Simulation summary

[r2SCAN+rVV10] Zn(H₂PO₄)₂·2H₂O in #14 (remark: without LO-TO splitting): highest zone-center phonon = 3380 cm-1
[DFT-r2SCAN] Na₃VO₃S in #161 (remark: without LO-TO splitting): highest zone-center phonon = 885 cm-1
[DFT-r2SCAN] langasite-type La₃Ga₅ZrO₁₄ (remark: without LO-TO splitting): highest zone-center phonon = 752 cm-1
[r2SCAN+U] Sr₄FeNbO₈ in #65 (remark: without LO-TO splitting): highest zone-center phonon = 835 cm-1
[DFT-r2SCAN] MgTiF₆ in #148 (remark: without LO-TO splitting): highest zone-center phonon = 666 cm-1
[r2SCAN+U] FeScO₃ in #194 (remark: without LO-TO splitting): highest zone-center phonon = 677 cm-1
[DFT-r2SCAN] Li2MoO3(TeO3) in P21/c (remark: without LO-TO splitting): highest zone-center phonon = 946 cm-1
[DFT-r2SCAN] Ba₃Si₂B₆O₁₆ in #2 (remark: without LO-TO splitting): highest zone-center phonon = 1384 cm-1
[DFT-r2SCAN] LiSrBO₃ in #14 (remark: without LO-TO splitting): highest zone-center phonon = 1311 cm-1
[r2SCAN+rVV10] RbFeS₂ in #71 (remark: has imaginary modes; without LO-TO splitting): highest zone-center phonon = 398 cm-1
[r2SCAN+U] MnHf(SO₄)₃ in #161 (remark: without LO-TO splitting): highest zone-center phonon = 1347 cm-1
[PBEsol+U] CaIr2O6 in P-31m (remark: without LO-TO splitting): highest zone-center phonon = 661 cm-1